DFT results

At the r²SCAN level, Mg on Ti's site next to Y on Ti's site in anatase TiO2 (I41/amd) (in its lowest form at each charge) (remark: the pair may not be bound; not checked against measurements) shows a relaxation volume (charge -3, Fermi level at the valence band top) of 19.1 Å³, a relaxation volume (charge -3, Fermi level at the conduction band bottom) of 20.8 Å³, a slope of the formation energy with tensile biaxial strain in the (001) plane (charge -3, Fermi level at the valence band top) of -368 meV/%, a slope of the formation energy with tensile strain under uniaxial stress along [100] (charge -3, Fermi level at the valence band top, minimum over orientations) of -158 meV/% and a slope of the formation energy with tensile strain under uniaxial stress along [100] (charge -3, Fermi level at the valence band top, maximum over orientations) of -140 meV/%.
According to HSE06, sulfur replacing nitrogen neighboring zirconium replacing aluminum in wurtzite AlN (P63mc, No. 186) (charge +1, spin 1/2, about Cs symmetry, nucleus: Al with 4 N at 1.86 to 1.96 Å, 2.84 Å from the atom with the most spin) (remark: the isotropic part lacks core polarization) has an isotropic ²⁷Al hyperfine coupling a of 18.2 MHz and an axial ²⁷Al hyperfine coupling b (A∥ = a + 2b) of 0.43 MHz.
At the PBE0-D3(BJ)//ωB97X-D3(BJ) level, the gas-phase dissociation CoCp(CO)(OH2) → CoCp(OH2) + CO (remark: not checked against measurements; a ground state's spin is unsure) shows a bond dissociation energy at 0 K of 1.56 eV.
According to HSE06 on r²SCAN geometries, a Zn atom (bonded to 4 O; 2.42 Å from the defect) at interstitial H (charge +1; as a hydroxyl; nearest metals Zn at 2.3 Å, Zn at 2.4 Å, In at 2.7 Å, Zn at 2.9 Å and In at 2.9 Å) in amorphous indium-zinc oxide (2:1 In:Zn) (remark: such values missed their lab check; a learned potential made the glass) has a quadrupole coupling C_Q of ⁶⁷Zn of 32.1 MHz.